Computed values

MoTaS2Se2 [No. 187], biaxially strained by +1.6% in the (0001) plane, cell otherwise fixed by r2SCAN+D3(BJ) -> near-Fermi-level density of states (DOS, window half-width ≈ 0.2 eV) 0.458 states/eV per atom
dimanganese boride (Mn2B) [No. 140] by WC -> near-Fermi-level density of states (DOS, window half-width ≈ 0.2 eV) 0.818 states/eV per atom